Relaxed structures from a DFT study of Ni(Me-amd)2 adsorbed on Al-terminated NiAl(100)

They can include metastable forms and reference structures, such as a clean host or a free molecule. Learned potentials proposed many of the starting structures, and made any amorphous part.

A slab (Al72C8H18N4Ni55), relaxed in rev-vdW-DF2 with the first 72 atoms held:
157
Lattice="12.2214 0 0 0 12.2214 0 0 0 27.5" pbc="T T F"
Al 2.037 0 6
Al 6.111 0 6
Al 10.184 0 6
Al 0 2.037 6
Al 4.074 2.037 6
Al 8.148 2.037 6
Al 2.037 4.074 6
Al 6.111 4.074 6
Al 10.184 4.074 6
Al 0 6.111 6
Al 4.074 6.111 6
Al 8.148 6.111 6
Al 2.037 8.148 6
Al 6.111 8.148 6
Al 10.184 8.148 6
Al 0 10.184 6
Al 4.074 10.184 6
Al 8.148 10.184 6
Ni 0 0 7.44
Ni 4.074 0 7.44
Ni 8.148 0 7.44
Ni 2.037 2.037 7.44
Ni 6.111 2.037 7.44
Ni 10.184 2.037 7.44
Ni 0 4.074 7.44
Ni 4.074 4.074 7.44
Ni 8.148 4.074 7.44
Ni 2.037 6.111 7.44
Ni 6.111 6.111 7.44
Ni 10.184 6.111 7.44
Ni 0 8.148 7.44
Ni 4.074 8.148 7.44
Ni 8.148 8.148 7.44
Ni 2.037 10.184 7.44
Ni 6.111 10.184 7.44
Ni 10.184 10.184 7.44
Al 2.037 0 8.881
Al 6.111 0 8.881
Al 10.184 0 8.881
Al 0 2.037 8.881
Al 4.074 2.037 8.881
Al 8.148 2.037 8.881
Al 2.037 4.074 8.881
Al 6.111 4.074 8.881
Al 10.184 4.074 8.881
Al 0 6.111 8.881
Al 4.074 6.111 8.881
Al 8.148 6.111 8.881
Al 2.037 8.148 8.881
Al 6.111 8.148 8.881
Al 10.184 8.148 8.881
Al 0 10.184 8.881
Al 4.074 10.184 8.881
Al 8.148 10.184 8.881
Ni 0 0 10.321
Ni 4.074 0 10.321
Ni 8.148 0 10.321
Ni 2.037 2.037 10.321
Ni 6.111 2.037 10.321
Ni 10.184 2.037 10.321
Ni 0 4.074 10.321
Ni 4.074 4.074 10.321
Ni 8.148 4.074 10.321
Ni 2.037 6.111 10.321
Ni 6.111 6.111 10.321
Ni 10.184 6.111 10.321
Ni 0 8.148 10.321
Ni 4.074 8.148 10.321
Ni 8.148 8.148 10.321
Ni 2.037 10.184 10.321
Ni 6.111 10.184 10.321
Ni 10.184 10.184 10.321
Al 6.119 0.006 11.741
Al 8.157 10.2 11.731
Al 10.184 0.019 11.765
Al 8.154 2.048 11.762
Al 12.207 2.039 11.772
Al 4.058 2.06 11.755
Al 2.026 4.079 11.806
Al 6.117 4.094 11.782
Al 10.174 4.069 11.774
Al 0.004 6.114 11.816
Al 4.069 6.112 11.789
Al 8.159 6.107 11.789
Al 2.021 8.142 11.807
Al 6.09 8.147 11.765
Al 10.214 8.126 11.786
Al 0.015 10.14 11.784
Al 4.067 10.183 11.765
Al 2.048 12.192 11.763
Ni 6.076 2.021 13.122
Ni 8.126 8.194 13.13
Ni 0.014 12.186 13.15
Ni 4.105 0.029 13.206
Ni 2.043 1.999 13.201
Ni 6.156 10.233 13.157
Ni 10.159 10.2 13.174
Ni 8.158 12.207 13.235
Ni 10.145 2.047 13.323
Ni 4.066 4.108 13.312
Ni 8.199 4.092 13.303
Ni 12.145 4.064 13.259
Ni 2.042 6.119 13.269
Ni 6.118 6.133 13.289
Ni 10.236 6.063 13.326
Ni 4.052 8.161 13.266
Ni 2.062 10.13 13.334
Ni 0.016 8.073 13.439
Al 6.117 0.024 14.633
Al 0.01 1.958 14.591
Al 4.1 2.036 14.624
Al 8.046 2.008 14.553
Al 6.147 4.03 14.59
Al 8.142 6.19 14.633
Al 6.147 8.231 14.617
Al 10.102 8.174 14.588
Al 4.173 10.223 14.566
Al 8.153 10.187 14.629
Al 12.17 10.203 14.59
Al 2.046 12.207 14.594
Al 10.217 12.2 14.625
Al 1.96 3.935 14.659
Al 10.18 4.035 14.732
Al 4.162 6.175 14.678
Al 2.091 8.167 14.791
Al 12.194 6.03 14.856
Ni 2.167 5.881 15.815
H 9.289 2.244 16.741
N 10.329 4.067 16.667
N 11.553 6.052 16.746
N 2.662 8.438 16.718
N 3.867 6.443 16.765
H 12.193 8.037 16.858
H 1.29 9.998 16.995
H 4.594 4.517 17.129
C 3.573 7.658 17.306
C 9.694 2.996 17.435
C 10.897 5.065 17.364
H 2.938 10.44 17.449
C 11.912 7.229 17.545
C 2.206 9.612 17.467
C 4.661 5.514 17.587
H 5.728 5.799 17.62
H 10.413 2.462 18.079
H 8.855 3.362 18.052
H 11.061 7.596 18.141
H 0.55 7.041 18.213
H 1.974 9.359 18.514
H 4.266 5.442 18.613
H 5.264 7.658 18.635
C 4.267 8.107 18.562
H 4.377 9.197 18.575
C 10.772 5.053 18.868
H 9.733 5.267 19.169
H 11.023 4.06 19.264
H 11.426 5.784 19.347
H 3.698 7.815 19.461

A slab (Al72C8H18N4Ni55), relaxed in rev-vdW-DF2 with the first 72 atoms held:
157
Lattice="12.2214 0 0 0 12.2214 0 0 0 27.5" pbc="T T F"
Al 2.037 0 6
Al 6.111 0 6
Al 10.184 0 6
Al 0 2.037 6
Al 4.074 2.037 6
Al 8.148 2.037 6
Al 2.037 4.074 6
Al 6.111 4.074 6
Al 10.184 4.074 6
Al 0 6.111 6
Al 4.074 6.111 6
Al 8.148 6.111 6
Al 2.037 8.148 6
Al 6.111 8.148 6
Al 10.184 8.148 6
Al 0 10.184 6
Al 4.074 10.184 6
Al 8.148 10.184 6
Ni 0 0 7.44
Ni 4.074 0 7.44
Ni 8.148 0 7.44
Ni 2.037 2.037 7.44
Ni 6.111 2.037 7.44
Ni 10.184 2.037 7.44
Ni 0 4.074 7.44
Ni 4.074 4.074 7.44
Ni 8.148 4.074 7.44
Ni 2.037 6.111 7.44
Ni 6.111 6.111 7.44
Ni 10.184 6.111 7.44
Ni 0 8.148 7.44
Ni 4.074 8.148 7.44
Ni 8.148 8.148 7.44
Ni 2.037 10.184 7.44
Ni 6.111 10.184 7.44
Ni 10.184 10.184 7.44
Al 2.037 0 8.881
Al 6.111 0 8.881
Al 10.184 0 8.881
Al 0 2.037 8.881
Al 4.074 2.037 8.881
Al 8.148 2.037 8.881
Al 2.037 4.074 8.881
Al 6.111 4.074 8.881
Al 10.184 4.074 8.881
Al 0 6.111 8.881
Al 4.074 6.111 8.881
Al 8.148 6.111 8.881
Al 2.037 8.148 8.881
Al 6.111 8.148 8.881
Al 10.184 8.148 8.881
Al 0 10.184 8.881
Al 4.074 10.184 8.881
Al 8.148 10.184 8.881
Ni 0 0 10.321
Ni 4.074 0 10.321
Ni 8.148 0 10.321
Ni 2.037 2.037 10.321
Ni 6.111 2.037 10.321
Ni 10.184 2.037 10.321
Ni 0 4.074 10.321
Ni 4.074 4.074 10.321
Ni 8.148 4.074 10.321
Ni 2.037 6.111 10.321
Ni 6.111 6.111 10.321
Ni 10.184 6.111 10.321
Ni 0 8.148 10.321
Ni 4.074 8.148 10.321
Ni 8.148 8.148 10.321
Ni 2.037 10.184 10.321
Ni 6.111 10.184 10.321
Ni 10.184 10.184 10.321
Al 12.208 2.042 11.734
Al 6.113 4.06 11.745
Al 2.033 12.206 11.731
Al 10.173 0.007 11.76
Al 4.07 2.027 11.751
Al 8.138 2.036 11.787
Al 2.026 4.083 11.763
Al 10.172 4.104 11.787
Al 0.005 6.122 11.802
Al 4.051 6.113 11.754
Al 8.183 6.123 11.791
Al 2.038 8.126 11.806
Al 10.196 8.146 11.801
Al 6.122 8.182 11.778
Al 0.002 10.171 11.766
Al 4.095 10.158 11.787
Al 8.145 10.19 11.801
Al 6.118 12.214 11.783
Ni 6.104 6.119 13.055
Ni 0.022 0.035 13.166
Ni 1.99 1.99 13.168
Ni 10.195 2.06 13.193
Ni 12.22 4.035 13.198
Ni 4.061 4.056 13.172
Ni 2.046 10.189 13.187
Ni 10.203 10.223 13.234
Ni 4.025 12.211 13.171
Ni 8.16 0.004 13.315
Ni 6.079 2.058 13.263
Ni 8.111 4.091 13.283
Ni 4.102 8.086 13.333
Ni 0 8.161 13.347
Ni 8.162 8.151 13.315
Ni 2.121 6.084 13.362
Ni 10.165 6.159 13.384
Ni 6.143 10.178 13.365
Al 6.037 0.039 14.578
Al 10.253 0.043 14.596
Al 4.004 2.01 14.58
Al 12.216 2.036 14.627
Al 8.164 2.056 14.636
Al 2.041 3.992 14.595
Al 6.051 4.07 14.598
Al 10.188 4.064 14.635
Al 0.041 6.046 14.586
Al 4.051 10.204 14.627
Al 0.037 10.267 14.604
Al 2.032 12.214 14.619
Al 4.212 6.009 14.651
Al 8.025 6.042 14.712
Al 6.102 8.118 14.66
Al 2.061 8.175 14.667
Al 10.236 8.262 14.706
Al 8.219 10.261 14.723
Ni 8.191 8.112 15.99
N 5.393 5.183 16.096
C 6.658 5.988 16.393
N 6.378 7.442 16.455
N 8.594 10.421 16.646
N 10.061 8.534 16.665
H 7.615 0.037 16.834
H 3.803 4.058 16.914
H 11.547 7.065 16.88
C 4.701 4.591 17.265
C 9.139 9.344 17.321
H 7.631 4.386 17.494
C 10.849 7.628 17.517
H 5.522 9.038 17.522
C 7.844 11.382 17.459
C 7.366 5.447 17.632
H 4.578 7.54 17.613
C 5.608 7.943 17.602
H 5.332 3.857 17.791
H 8.305 6 17.782
H 6.887 10.979 17.837
H 4.381 5.36 17.985
H 10.24 6.89 18.064
H 11.454 8.209 18.232
H 8.441 11.741 18.312
H 6.776 5.528 18.563
H 6.094 7.703 18.564
C 9.035 9.279 18.823
H 9.193 8.262 19.194
H 8.047 9.61 19.16
H 9.79 9.934 19.297

A slab (Al72C8H18N4Ni55), relaxed in rev-vdW-DF2 with the first 72 atoms held:
157
Lattice="12.2214 0 0 0 12.2214 0 0 0 27.5" pbc="T T F"
Al 2.037 0 6
Al 6.111 0 6
Al 10.184 0 6
Al 0 2.037 6
Al 4.074 2.037 6
Al 8.148 2.037 6
Al 2.037 4.074 6
Al 6.111 4.074 6
Al 10.184 4.074 6
Al 0 6.111 6
Al 4.074 6.111 6
Al 8.148 6.111 6
Al 2.037 8.148 6
Al 6.111 8.148 6
Al 10.184 8.148 6
Al 0 10.184 6
Al 4.074 10.184 6
Al 8.148 10.184 6
Ni 0 0 7.44
Ni 4.074 0 7.44
Ni 8.148 0 7.44
Ni 2.037 2.037 7.44
Ni 6.111 2.037 7.44
Ni 10.184 2.037 7.44
Ni 0 4.074 7.44
Ni 4.074 4.074 7.44
Ni 8.148 4.074 7.44
Ni 2.037 6.111 7.44
Ni 6.111 6.111 7.44
Ni 10.184 6.111 7.44
Ni 0 8.148 7.44
Ni 4.074 8.148 7.44
Ni 8.148 8.148 7.44
Ni 2.037 10.184 7.44
Ni 6.111 10.184 7.44
Ni 10.184 10.184 7.44
Al 2.037 0 8.881
Al 6.111 0 8.881
Al 10.184 0 8.881
Al 0 2.037 8.881
Al 4.074 2.037 8.881
Al 8.148 2.037 8.881
Al 2.037 4.074 8.881
Al 6.111 4.074 8.881
Al 10.184 4.074 8.881
Al 0 6.111 8.881
Al 4.074 6.111 8.881
Al 8.148 6.111 8.881
Al 2.037 8.148 8.881
Al 6.111 8.148 8.881
Al 10.184 8.148 8.881
Al 0 10.184 8.881
Al 4.074 10.184 8.881
Al 8.148 10.184 8.881
Ni 0 0 10.321
Ni 4.074 0 10.321
Ni 8.148 0 10.321
Ni 2.037 2.037 10.321
Ni 6.111 2.037 10.321
Ni 10.184 2.037 10.321
Ni 0 4.074 10.321
Ni 4.074 4.074 10.321
Ni 8.148 4.074 10.321
Ni 2.037 6.111 10.321
Ni 6.111 6.111 10.321
Ni 10.184 6.111 10.321
Ni 0 8.148 10.321
Ni 4.074 8.148 10.321
Ni 8.148 8.148 10.321
Ni 2.037 10.184 10.321
Ni 6.111 10.184 10.321
Ni 10.184 10.184 10.321
Al 12.215 10.188 11.746
Al 10.177 12.211 11.736
Al 2.042 0.011 11.774
Al 6.092 0.027 11.779
Al 4.085 2.04 11.807
Al 8.132 2.049 11.775
Al 0.027 2.05 11.773
Al 2.052 4.079 11.797
Al 6.112 4.061 11.798
Al 10.204 4.085 11.796
Al 4.077 6.093 11.801
Al 8.158 6.115 11.772
Al 12.213 6.093 11.785
Al 2.035 8.132 11.758
Al 6.117 8.138 11.765
Al 10.167 8.136 11.772
Al 4.058 10.212 11.764
Al 8.148 10.16 11.762
Ni 10.216 2.005 13.143
Ni 0 8.174 13.132
Ni 6.102 10.19 13.139
Ni 6.166 6.108 13.234
Ni 4.043 8.175 13.174
Ni 2.01 10.174 13.232
Ni 10.167 10.197 13.226
Ni 8.16 12.189 13.175
Ni 12.179 12.196 13.169
Ni 4.037 0.037 13.34
Ni 2.062 2.06 13.285
Ni 4.09 4.045 13.349
Ni 0.063 4.068 13.344
Ni 8.174 4.11 13.301
Ni 2.038 6.085 13.321
Ni 10.118 6.109 13.326
Ni 8.153 8.129 13.332
Ni 6.104 2.041 13.377
Al 10.177 -0.001 14.619
Al 8.23 1.992 14.567
Al 12.206 1.974 14.629
Al 10.22 4.005 14.649
Al 4.133 6.212 14.643
Al 12.178 6.178 14.578
Al 2.007 8.156 14.617
Al 6.058 8.204 14.582
Al 10.248 8.19 14.593
Al 4.073 10.179 14.604
Al 8.111 10.195 14.629
Al 12.201 10.17 14.626
Al 1.938 12.205 14.587
Al 6.151 12.165 14.603
Al 2.068 4.061 14.728
Al 6.192 4.088 14.663
Al 8.115 6.126 14.726
Al 4.037 2.005 14.767
Ni 4.282 4.353 16.103
N 6.288 4.26 16.631
N 3.594 1.953 16.683
N 2.371 4.001 16.674
N 7.665 6.176 16.667
H 1.263 5.779 16.827
H 4.212 12.18 16.826
H 6.186 2.171 16.869
H 9.054 7.734 16.913
C 6.813 5.372 17.275
C 3.101 3.042 17.357
C 6.543 3.041 17.433
C 3.958 0.789 17.499
C 1.685 5.014 17.496
C 8.223 7.277 17.468
H 7.628 2.912 17.598
H 7.478 8.07 17.65
H 3.112 0.464 18.128
H 0.857 4.556 18.062
H 4.833 0.961 18.151
H 2.366 5.542 18.181
H 6.032 3.062 18.41
H 8.615 6.912 18.428
C 6.397 5.633 18.699
H 6.079 6.682 18.804
C 3.046 3.018 18.863
H 5.555 4.991 18.975
H 2.123 2.512 19.202
H 3.896 2.472 19.287
H 3.042 4.026 19.289
H 7.221 5.471 19.413

A slab (Al72C8H18N4Ni55), relaxed in rev-vdW-DF2 with the first 72 atoms held:
157
Lattice="12.2214 0 0 0 12.2214 0 0 0 27.5" pbc="T T F"
Al 2.037 0 6
Al 6.111 0 6
Al 10.184 0 6
Al 0 2.037 6
Al 4.074 2.037 6
Al 8.148 2.037 6
Al 2.037 4.074 6
Al 6.111 4.074 6
Al 10.184 4.074 6
Al 0 6.111 6
Al 4.074 6.111 6
Al 8.148 6.111 6
Al 2.037 8.148 6
Al 6.111 8.148 6
Al 10.184 8.148 6
Al 0 10.184 6
Al 4.074 10.184 6
Al 8.148 10.184 6
Ni 0 0 7.44
Ni 4.074 0 7.44
Ni 8.148 0 7.44
Ni 2.037 2.037 7.44
Ni 6.111 2.037 7.44
Ni 10.184 2.037 7.44
Ni 0 4.074 7.44
Ni 4.074 4.074 7.44
Ni 8.148 4.074 7.44
Ni 2.037 6.111 7.44
Ni 6.111 6.111 7.44
Ni 10.184 6.111 7.44
Ni 0 8.148 7.44
Ni 4.074 8.148 7.44
Ni 8.148 8.148 7.44
Ni 2.037 10.184 7.44
Ni 6.111 10.184 7.44
Ni 10.184 10.184 7.44
Al 2.037 0 8.881
Al 6.111 0 8.881
Al 10.184 0 8.881
Al 0 2.037 8.881
Al 4.074 2.037 8.881
Al 8.148 2.037 8.881
Al 2.037 4.074 8.881
Al 6.111 4.074 8.881
Al 10.184 4.074 8.881
Al 0 6.111 8.881
Al 4.074 6.111 8.881
Al 8.148 6.111 8.881
Al 2.037 8.148 8.881
Al 6.111 8.148 8.881
Al 10.184 8.148 8.881
Al 0 10.184 8.881
Al 4.074 10.184 8.881
Al 8.148 10.184 8.881
Ni 0 0 10.321
Ni 4.074 0 10.321
Ni 8.148 0 10.321
Ni 2.037 2.037 10.321
Ni 6.111 2.037 10.321
Ni 10.184 2.037 10.321
Ni 0 4.074 10.321
Ni 4.074 4.074 10.321
Ni 8.148 4.074 10.321
Ni 2.037 6.111 10.321
Ni 6.111 6.111 10.321
Ni 10.184 6.111 10.321
Ni 0 8.148 10.321
Ni 4.074 8.148 10.321
Ni 8.148 8.148 10.321
Ni 2.037 10.184 10.321
Ni 6.111 10.184 10.321
Ni 10.184 10.184 10.321
Al 10.182 4.043 11.74
Al 6.103 0.006 11.764
Al 8.15 2.016 11.766
Al 12.214 2.032 11.75
Al 4.06 2.072 11.78
Al 2.051 4.087 11.786
Al 6.096 4.105 11.786
Al 0.029 6.114 11.773
Al 4.09 6.119 11.806
Al 8.124 6.112 11.773
Al 2.059 8.149 11.793
Al 6.112 8.131 11.8
Al 10.211 8.15 11.771
Al 4.067 10.188 11.775
Al 8.162 10.188 11.761
Al 12.208 10.169 11.781
Al 2.026 12.216 11.771
Al 10.16 12.208 11.78
Ni 12.182 0.019 13.149
Ni 10.197 6.048 13.126
Ni 4.011 0.071 13.25
Ni 2.009 2.044 13.238
Ni 6.109 2.043 13.158
Ni 8.167 4.042 13.183
Ni 12.199 4.028 13.172
Ni 8.178 8.167 13.234
Ni 6.16 10.185 13.17
Ni 10.171 2.018 13.264
Ni 2.065 6.123 13.301
Ni 0.093 8.135 13.318
Ni 4.104 8.148 13.33
Ni 2.015 10.175 13.297
Ni 10.119 10.176 13.324
Ni 8.146 12.207 13.306
Ni 4.061 4.147 13.357
Ni 6.105 6.144 13.408
Al 10.244 8.056 14.545
Al 4.123 10.274 14.532
Al 1.964 0.016 14.638
Al 6.074 0.043 14.582
Al 8.116 2.04 14.644
Al 12.204 2.015 14.638
Al 4.074 2.078 14.648
Al 6.165 4.023 14.601
Al 1.963 4.066 14.637
Al 10.184 4.068 14.623
Al 12.198 6.031 14.608
Al 8.216 6.072 14.587
Al 12.182 10.249 14.584
Al 10.198 0.007 14.674
Al 4.06 6.158 14.74
Al 2.06 8.144 14.721
Al 6.263 8.23 14.747
Al 8.096 10.195 14.692
Ni 4.278 8.457 15.95
N 7.257 9.301 16.324
N 3.835 6.351 16.709
N 2.013 7.814 16.697
H 8.813 7.908 16.699
H 5.732 5.522 17.006
H 0.762 9.464 16.997
C 6.351 10.059 17.124
N 5.105 9.66 17.204
C 2.756 6.888 17.327
C 8.149 8.579 17.269
C 4.775 5.59 17.545
H 0.027 7.92 17.475
C 0.972 8.492 17.474
H 7.911 11.453 17.631
H 4.423 4.559 17.726
H 4.067 11.452 17.699
H 8.783 9.273 17.848
H 6.27 12.061 17.941
H 7.554 7.961 17.965
C 6.909 11.167 17.978
H 3.232 9.936 18.107
C 4.211 10.425 18.083
H 4.965 6.093 18.506
H 1.282 8.69 18.512
C 2.389 6.44 18.717
H 1.299 6.449 18.843
H 2.747 5.422 18.901
H 6.98 10.855 19.036
H 4.609 10.484 19.109
H 2.823 7.097 19.489

A slab (Al72C8H18N4Ni55), relaxed in rev-vdW-DF2 with the first 72 atoms held:
157
Lattice="12.2214 0 0 0 12.2214 0 0 0 27.5" pbc="T T F"
Al 2.037 0 6
Al 6.111 0 6
Al 10.184 0 6
Al 0 2.037 6
Al 4.074 2.037 6
Al 8.148 2.037 6
Al 2.037 4.074 6
Al 6.111 4.074 6
Al 10.184 4.074 6
Al 0 6.111 6
Al 4.074 6.111 6
Al 8.148 6.111 6
Al 2.037 8.148 6
Al 6.111 8.148 6
Al 10.184 8.148 6
Al 0 10.184 6
Al 4.074 10.184 6
Al 8.148 10.184 6
Ni 0 0 7.44
Ni 4.074 0 7.44
Ni 8.148 0 7.44
Ni 2.037 2.037 7.44
Ni 6.111 2.037 7.44
Ni 10.184 2.037 7.44
Ni 0 4.074 7.44
Ni 4.074 4.074 7.44
Ni 8.148 4.074 7.44
Ni 2.037 6.111 7.44
Ni 6.111 6.111 7.44
Ni 10.184 6.111 7.44
Ni 0 8.148 7.44
Ni 4.074 8.148 7.44
Ni 8.148 8.148 7.44
Ni 2.037 10.184 7.44
Ni 6.111 10.184 7.44
Ni 10.184 10.184 7.44
Al 2.037 0 8.881
Al 6.111 0 8.881
Al 10.184 0 8.881
Al 0 2.037 8.881
Al 4.074 2.037 8.881
Al 8.148 2.037 8.881
Al 2.037 4.074 8.881
Al 6.111 4.074 8.881
Al 10.184 4.074 8.881
Al 0 6.111 8.881
Al 4.074 6.111 8.881
Al 8.148 6.111 8.881
Al 2.037 8.148 8.881
Al 6.111 8.148 8.881
Al 10.184 8.148 8.881
Al 0 10.184 8.881
Al 4.074 10.184 8.881
Al 8.148 10.184 8.881
Ni 0 0 10.321
Ni 4.074 0 10.321
Ni 8.148 0 10.321
Ni 2.037 2.037 10.321
Ni 6.111 2.037 10.321
Ni 10.184 2.037 10.321
Ni 0 4.074 10.321
Ni 4.074 4.074 10.321
Ni 8.148 4.074 10.321
Ni 2.037 6.111 10.321
Ni 6.111 6.111 10.321
Ni 10.184 6.111 10.321
Ni 0 8.148 10.321
Ni 4.074 8.148 10.321
Ni 8.148 8.148 10.321
Ni 2.037 10.184 10.321
Ni 6.111 10.184 10.321
Ni 10.184 10.184 10.321
Al 8.148 2.021 11.736
Al 10.173 8.146 11.746
Al 6.113 12.219 11.737
Al 2.028 0.029 11.795
Al 0.008 2.042 11.804
Al 4.052 2.056 11.776
Al 2.022 4.076 11.809
Al 6.088 4.082 11.766
Al 10.205 4.067 11.777
Al 0.008 6.084 11.782
Al 4.067 6.114 11.801
Al 8.124 6.106 11.773
Al 2.078 8.145 11.764
Al 6.111 8.135 11.784
Al 0.003 10.217 11.756
Al 4.076 10.175 11.775
Al 8.167 10.179 11.771
Al 10.193 12.213 11.777
Ni 0.02 8.17 13.044
Ni 4.101 0.022 13.181
Ni 8.129 0.005 13.212
Ni 6.127 2.008 13.164
Ni 10.137 2.018 13.206
Ni 8.13 4.02 13.156
Ni 10.18 6.115 13.209
Ni 6.15 10.219 13.182
Ni 4.054 4.089 13.285
Ni 2.022 6.123 13.327
Ni 6.064 6.086 13.327
Ni 4.102 8.125 13.346
Ni 8.174 8.139 13.255
Ni 2.023 10.203 13.252
Ni 10.213 10.163 13.268
Ni 12.208 12.169 13.316
Ni 2.034 2.091 13.375
Ni 0.015 4.119 13.394
Al 6.114 0.002 14.621
Al 4.135 2.023 14.625
Al 8.132 2.028 14.626
Al 12.145 2.003 14.59
Al 6.13 3.996 14.599
Al 10.131 4.075 14.614
Al 8.138 6.044 14.588
Al 2.044 8.217 14.596
Al 6.164 8.207 14.594
Al 10.17 8.151 14.597
Al 4.117 10.234 14.584
Al 8.158 10.207 14.638
Al 2.073 12.218 14.642
Al 10.143 12.208 14.634
Al 2.072 4.103 14.747
Al 4.092 6.078 14.748
Al 12.107 6.295 14.697
Al 12.217 10.092 14.68
Ni 1.81 6.288 16.059
N 11.296 7.664 16.095
N 1.441 8.232 16.445
C 0.033 8.799 16.382
N 2.182 4.401 16.692
N 4.138 5.758 16.682
H 6.065 6.556 16.836
H 0.494 3.16 16.864
H 10.232 6.075 16.992
C 10.799 6.968 17.301
H 3.344 8.475 17.289
C 3.065 5.236 17.364
C 2.319 8.839 17.45
H 2.357 9.942 17.354
C 1.187 3.702 17.524
C 5.211 6.339 17.494
H 10.797 9.887 17.53
C 11.842 9.556 17.642
H 0.228 10.462 17.775
H 11.642 6.639 17.933
H 10.126 7.602 17.901
H 4.926 7.282 17.992
H 0.574 4.389 18.13
H 1.681 2.964 18.177
H 5.56 5.628 18.261
H 2.017 8.588 18.482
H 11.913 8.959 18.569
C 3.045 5.291 18.869
H 3.455 6.24 19.23
H 3.658 4.474 19.293
H 2.032 5.189 19.266
